DFT results

rMS-RPBEl predicts that WNb(0 1 0) surface [Cmmm, No. 65] (4.5 Å thick layer) has a surface energy per unit area of 2.78 J/m^2.

PET-OMat-S (machine-learned potential) predicts that TaHf2Ca3N6(1 0 0) surface [C2/m, No. 12] (6.9 Å thick layer) has a surface energy per unit area of 0.93 J/m^2.

DFT-r2SCAN predicts that the (100) surface of Cs3AgF4 [Immm] (6.0 Å film) has a surface energy per unit area of 0.39 J/m^2.

DFT (LDA) predicts that FeSeS(0 0 1) surface [P213, No. 198] (5.5 Å thick layer) (remark: doubtful: it includes the strain energy of another functional's geometry) has a surface energy per unit area of 1.36 J/m^2.

MACE-MPA-0 (machine-learned potential) predicts that Al2Rh3Mo(1 1 0) surface [P4/mmm, No. 123] (8.1 Å thick layer) has a surface energy per unit area of 2.11 J/m^2.

PET-MAD-S 1.6+D3(BJ) (machine-learned potential) gives the (001) surface of RbNaZnS2 [C2/c] (10.6 Å film) a surface energy per unit area of 0.45 J/m^2.

MACE-MPA-0+D3(BJ) (machine-learned potential) predicts that the (001) surface of RbBS3 [P21/c] (5.6 Å film) has a surface energy per unit area of 0.44 J/m^2.

vdW-DF-cx gives Sn7In2(0001) surface [P-31m, No. 162] (8.6 Å thick layer) (remark: doubtful: it includes the strain energy of another functional's geometry) a surface energy per unit area of 0.56 J/m^2.

mBEEF predicts that Ga2Cu2Y(1 0 0) surface [P4/nmm, No. 129] (8.1 Å thick layer) (remark: doubtful: it includes the strain energy of another functional's geometry) has a surface energy per unit area of 1.37 J/m^2.

MEAM (force field) gives Pt2Ti(0 1 0) surface [Immm, No. 71] (5.7 Å thick layer) a surface energy per unit area of 3.00 J/m^2.

DFT-HSE06 predicts that TaHf2Si2(1 0 0) surface [P4/mbm, No. 127] (16.9 Å thick layer) (remark: doubtful: it includes the strain energy of another functional's geometry) has a surface energy per unit area of 2.88 J/m^2.

DFT-HSE06 predicts that AuBa2N(11-20) surface [R3m, No. 160] (4.0 Å thick layer) has a surface energy per unit area of 0.22 J/m^2.

DFT-PBEsol gives Cu5AgNi2(1 1 0) surface [Pmm2, No. 25] (8.3 Å thick layer) a surface energy per unit area of 1.62 J/m^2.

r2SCAN+rVV10 predicts that lead selenate(0 0 1) surface [P21/c, No. 14] (10.5 Å thick layer) has a surface energy per unit area of 0.43 J/m^2.

MACE-MPA-0 (machine-learned potential) gives the (110) surface of Y4CN [Imma] (5.0 Å film) a surface energy per unit area of 0.91 J/m^2.

r2SCAN+rVV10 predicts that the (10-10) surface of NaLuO2 [R-3m] (3.8 Å film) has a surface energy per unit area of 1.61 J/m^2.

r2SCAN+rVV10 gives Co2YGe2(1 0 0) surface [P4/nmm, No. 129] (4.0 Å thick layer) a surface energy per unit area of 1.76 J/m^2.

PET-OMAD-S (machine-learned potential) gives the (110) surface of Pd4Ag [Immm] (9.0 Å film) a surface energy per unit area of 1.41 J/m^2.

r2SCAN+rVV10 predicts that AlGa2Ni3(1 1 0) surface [P4/mmm, No. 123] (4.0 Å thick layer) has a surface energy per unit area of 1.68 J/m^2.

PET-OMAD-S (machine-learned potential) gives the (11-20) surface of ZrPdAg [P63/mmc] (9.4 Å film) a surface energy per unit area of 1.37 J/m^2.

MS0 gives Au2RhBa5(0 1 0) surface [Pbam, No. 55] (13.4 Å thick layer) (remark: doubtful: it includes the strain energy of another functional's geometry) a surface energy per unit area of 0.21 J/m^2.

r2SCAN+SOC gives Cu2AuMg(1 0 0) surface [I4/mmm, No. 139] (3.9 Å thick layer) (remark: doubtful: it includes the strain energy of another functional's geometry) a surface energy per unit area of 1.28 J/m^2.

DFT-r2SCAN gives HfSc3C2S2(11-20) surface [P3m1, No. 156] (8.5 Å thick layer) a surface energy per unit area of 2.00 J/m^2.

DFT-r2SCAN gives VHfCr2N4(11-20) surface [R3m, No. 160] (6.0 Å thick layer) (remark: doubtful) a surface energy per unit area of 2.29 J/m^2.

DFT-r2SCAN predicts that InZnY2(1 1 0) surface [P4/mmm, No. 123] (12.7 Å thick layer) has a surface energy per unit area of 1.10 J/m^2.

DFT-PBEsol predicts that Pt5Co(1 0 0) surface [Cmmm, No. 65] (7.7 Å thick layer) has a surface energy per unit area of 2.36 J/m^2.

PET-OMat-S (machine-learned potential) predicts that NiHf4Ge4(1 1 0) surface [C2/m, No. 12] (10.4 Å thick layer) has a surface energy per unit area of 1.88 J/m^2.

DFT-r2SCAN predicts that hafnium nitride(11-20) surface [P63/mmc, No. 194] (4.7 Å thick layer) has a surface energy per unit area of 2.64 J/m^2.

r2SCAN+D3(BJ)+SOC gives Ga2In3As3Sb2(1 0 0) surface [Imm2, No. 44] (4.3 Å thick layer) (remark: doubtful: it includes the strain energy of another functional's geometry) a surface energy per unit area of 0.53 J/m^2.

DFT-HSE06 predicts that Pt3CaP(1 0 0) surface [I4mm, No. 107] (4.0 Å thick layer) (remark: doubtful: it includes the strain energy of another functional's geometry) has a surface energy per unit area of 1.13 J/m^2.

DFT (LDA) gives the (101) surface of Cs2TeCl4I2 [I4/mmm] (12.5 Å film) (remark: doubtful: it includes the strain energy of another functional's geometry) a surface energy per unit area of 0.09 J/m^2.

DFT-PBEsol predicts that the (001) surface of AgPbAsS3 [P21/c] (7.2 Å film) has a surface energy per unit area of 0.27 J/m^2.